Computed values

Calculations on HfTaNb2C4 in Cmmm (at 4.5 GPa) with r²SCAN yield a cell volume per atom of 11 Å³ per atom. Calculations on WMo₃S₇Se in P3m1, No. 156 with PBE+D3(BJ) yield an E_form of -0.9 eV/atom. Calculations on SnWO₅ in Pm, No. 6 (+0.75% biaxial strain in the (001) plane) with PBEsol yield a cell volume per atom of 14 Å³ per atom. With PBE+D3(BJ), we obtain for W₃MoS₄Se₄ in Cm, No. 8 a cell volume per atom of 19 Å³ per atom. Calculations on HfMoN₂ in P6̄m2, No. 187 (-1% uniaxial strain along [1-100]) with PBE yield an average lateral strain of 0.233 %. Calculations on BeGeSb₂ in R3m, No. 160 with LDA yield a calculated density of 5.582 g cm⁻³, a mean nearest-neighbour distance of 2.461 Å, a unit-cell parameter a of 4.091 Å, a unit-cell edge length c of 20.02 Å and an average of the 4 shortest interatomic distances from the Sb site of 2.522 Å. Calculations on LaAlTa₂S₈ in Cm, No. 8 (-3% biaxial strain in the (001) plane) with PBE yield a d_max from La to its first coordination shell of 3.104 Å and a (001) out-of-plane strain of 3.011 %. When BaSnO3 (Pm-3m) is measured, the highest zone-centre phonon is 723 cm⁻¹ (cubic perovskite, single crystal, LO3 mode, flux-grown, far-IR spectroscopy). Calculations on cubic BaSnO3 in Pm-3m with vdW-DF2 (remark: without LO-TO splitting) yield a highest optical phonon frequency at Γ of 526 cm⁻¹. With PBE0@PBE, we obtain for ordered InSe₀.₇₅S₀.₂₅ in P3m1, No. 156 a theoretical lowest direct band-gap energy E_dir of 1.840 eV. Calculations on HfTiN2 in P4/nmm with PBE yield a c33 of 499.3 GPa, a c44 of 129.9 GPa, a VRH Poisson's ratio of 0.238, a v_L (polycrystal) of 6.913 km s⁻¹, a transverse elastic wave velocity in the polycrystal of 4.055 km s⁻¹ and a Debye temperature from elastic constants of 604.8 K. Calculations on NaNdO₂ in I4₁/amd, No. 141 with MACE-MPA-0 (machine-learned potential) (remark: not the ground state; without LO-TO splitting) yield a highest optical phonon frequency at Γ of 366 cm⁻¹. As measured, unstrained In2S3 (β, I41/amd) has a smallest direct gap of 2.03 eV (300 K, optical). With PBE0, we obtain for corundum-type In₂S₃ (+1.6% biaxial strain in the (0001) plane) (remark: doubtful: the step to a band edge, which was taken from another method's bands, may not hold here) a theoretical lowest direct band-gap energy E_dir of 1.916 eV. With PBEsol, we obtain for WMo₂Si₆ in C222, No. 21 (-1.6% uniaxial strain along [010]) an energy relative to the unstrained structure of 4.591 meV atom⁻¹ and a uniaxial normal stress (compression negative) of -6.922 GPa. With PBEsol, we obtain for CaReSbBi in I4/mmm, No. 139 a cell volume per atom of 24 Å³ per atom. Calculations on K₂CoNiF₆ in P4/mmm, No. 123 (+0.5% biaxial strain in the (001) plane) with PBEsol (remark: doubtful: the run may have ended in a false, metastable or unconverged electronic or spin state) yield a cell volume per atom of 13 Å³ per atom. With rev-vdW-DF2, we obtain for InSc3O6 in Pm (at 2 GPa) a cell volume per atom of 13 Å³ per atom. With rev-vdW-DF2, we obtain for B₂NAs in P6̄m2, No. 187 (on the lattice of B2NP) a mean nearest-neighbour distance of 1.687 Å and an average of the 3 shortest interatomic distances from the As site of 1.687 Å. Calculations on an ultrathin sheet of NaNbCl₆ (+3% biaxial strain in its plane) with PBE yield a valence band maximum below the vacuum level of 7.7 eV. With r²SCAN, we obtain for Hf2GeSiO8 in C2/m an average of the 6 shortest interatomic distances from the Hf site of 2.054 Å. Calculations on PtSeTe in P3m1, No. 156 (at 1 GPa) with LDA (VWN) yield a total density of states (TDOS) at E_F of 0.358 states/eV per atom. Calculations on NbOCl3 in P42/mnm (at 1.5 GPa) with rev-vdW-DF2 yield a m_e* of 1.05 m0. With PET-OMAD-S (machine-learned potential), we obtain for ordered W₀.₅Mo₀.₅ in R3̄m, No. 166 a cell volume per atom of 16 Å³ per atom. With PBEsol+D3(BJ), we obtain for an ultrathin sheet of InS (-0.8% uniaxial strain in its plane, at right angles to a shortest lattice vector) a m_e* of 0.24 m0. Calculations on rock-salt ZrN with rev-vdW-DF2 (remark: without LO-TO splitting) yield a highest optical phonon frequency at Γ of 494 cm⁻¹.